C2H2* → 2 CH* on Co(0001) / r2SCAN+rVV10//rev-vdW-DF2 (remark: the same calculation in rev-vdW-DF2 missed its lab check) / activation barrier from the adsorbed reactant 1.60 eV / energy of the transition state relative to the gas-phase reactant -1.51 eV
SiH2Br* → SiH2* + Br* on the Si-terminated Mo3Si(110) surface / r2SCAN+rVV10//rev-vdW-DF2 (remark: the same calculation in rev-vdW-DF2 missed its lab check) / activation barrier from the adsorbed reactant 0.03 eV
reaction AlBr* → Al* + Br* on the Al/Sc-terminated Al3Sc(111) surface / optB88-vdW//rev-vdW-DF2 (remark: the same calculation in rev-vdW-DF2 missed its lab check) / activation barrier from the adsorbed reactant 0.11 eV / energy of the transition state relative to the gas-phase reactant -1.87 eV
the reaction AlH(CH3)* → AlH* + CH3* on Al-terminated RuAl(100) / rev-vdW-DF2 (remark: this method missed its lab check) / activation barrier from the adsorbed reactant 0.44 eV
bond scission in Mo(NH2)(HF)* to give Mo(NH2)* and HF* on a β-Mo2N(001) slab terminated by Mo and N atoms / RPBE//rev-vdW-DF2 (remark: only an estimate, as no saddle converged; the top lies below the separated reactants or products) / activation barrier from the adsorbed reactant 0.26 eV
loss of one H atom from adsorbed CH3NCCH2 to the Ru(10-11) surface, leaving CH3NCCH* and H* / rev-vdW-DF2 (remark: this method missed its lab check) / activation barrier from the adsorbed reactant 0.45 eV / energy of the transition state relative to the gas-phase reactant -3.07 eV
SiO* → O* + Si* on Al/Co-terminated CoAl(110) / rev-vdW-DF2 (remark: this method missed its lab check) / activation barrier from the adsorbed reactant 0.38 eV / energy of the transition state relative to the gas-phase reactant -2.40 eV
elementary step CCCCC* → CCC* + C2* on NiAl(110) with mixed Al/Ni termination / RPBE//rev-vdW-DF2 / activation barrier from the adsorbed reactant 1.44 eV
AlHBr2* → AlBr2* + H* on the Al-terminated Al3Ti(110) surface / RPBE//rev-vdW-DF2 / activation barrier from the adsorbed reactant 0.39 eV / energy of the transition state relative to the gas-phase reactant -1.00 eV
reaction Ti(CH3CH(CH3)O)(NH2)* → Ti(CH3CH(CH3)O)* + NH2* on N/Ti-terminated TiN(100) / rev-vdW-DF2 (remark: this method missed its lab check) / activation barrier from the adsorbed reactant 2.14 eV
bond scission in CHCC* giving CH* and C2* on the Si-terminated (111) facet of CoSi2 bearing 16.1 Si adatoms per nm², 1.12 nm² cell / optB88-vdW//rev-vdW-DF2 (remark: the same calculation in rev-vdW-DF2 missed its lab check on clean surfaces' barriers; the barrier may be too high, as the path starts above the reactants' lowest state; the surface itself rearranges) / activation barrier from the adsorbed reactant 2.54 eV / energy of the transition state less that on the clean surface, both relative to the gas 1.85 eV
loss of one H atom from adsorbed SiH2Cl2 to the Mo(321) surface, leaving SiHCl2* and H* / optB88-vdW//rev-vdW-DF2 (remark: the same calculation in rev-vdW-DF2 missed its lab check; it probably has a faster way to split; the saddle is mainly another motion than the bond's breaking; further bonds break past the saddle) / activation barrier from the adsorbed reactant 0.10 eV / energy of the transition state relative to the gas-phase reactant -0.77 eV